Compound	Space group	Case	Functional	Calculated band-gap energy [eV]	experiment
BaNiS2	P4/nmm	+1% uniaxial strain along [001]	GGA-PBEsol	0.0	-
Fe$_2$Pt$_3$PdNi$_2$	Pmm2	-	GGA-PBE	0.0	-
PtCoOSe	R3m	+0.8% biaxial strain in the (0001) plane	GGA-PBEsol	0.0	-
cubic CsSnBr$_3$	-	-	GGA-PBEsol	0.2	-
wurtzite InN	-	(0001) biaxial strain, ε = +1%	GGA-PBE	0.0	unstrained InN (P63mc): band gap 0.67 eV (direct)
BaMgC$_2$O$_6$	R-3m	R-3m starting geometry	revPBE	4.1	-
Al$_4$PAs$_2$Sb	Amm2	-	GGA-PBEsol	0.6	-
In$_2$Ga$_2$AlP$_5$	Cm	-	rev-vdW-DF2	1.3	-
HfZrTa$_2$Si$_4$	Pm	-	r²SCAN	0.0	-
ordered Ge$_{0.4}$Si$_{0.6}$	R-3m	-	LAK	0.9	-
MoReP2Cl2	P-6m2	at 1 GPa	LAK	0.0	-
Hf$_3$Co$_4$Ni$_2$Si$_6$	Fmmm	-	GGA-PBEsol	0.0	-
CaCdZn	Ima2	-	WC	0.0	-
Al2 Ga1 In1 P4	Pmm2	-	DFT-LDA	1.4	-
δ-HAlO$_2$	Pmn2$_1$	pressurized to 5 GPa	GW (G0W0@PBE)	8.7	-
Ni$_2$GaAs	Pmc2$_1$	(001) biaxial strain, ε = +2%	RPBE	0.0	-